Computed values

| crystal | symmetry | system | method | atomic volume [Å³ per atom] |
|---|---|---|---|---|
| P8S3Se | P1, #1 | - | rVV10 | 23.0 |
| ClCsF6 | R-3, #148 | (0001) plane strained biaxially by -1.6% | r²SCAN | 16.8 |
| Cd3MgS3Se | P3m1, #156 | (0001) plane strained biaxially by -1.2% | PET-MAD-S 1.6 (machine-learned potential) | 25.2 |
| MgHg4Se2Te3 | R3m | - | r²SCAN | 32.7 |